With RPBE, we obtain for Mg2Cd2Zn3Se7 (R3m) a lowest optical phonon frequency at Γ (imaginary shown as negative) of 24.45 cm⁻¹. Calculations on orthorhombic Ga2AlAs3 (gallium aluminum arsenide) (Imm2) (+2% isotropic strain within the (001) plane) with PET-OMAD-S+D3(BJ) (machine-learned potential) yield a lowest optical phonon frequency at Γ (imaginary shown as negative) of 70.97 cm⁻¹.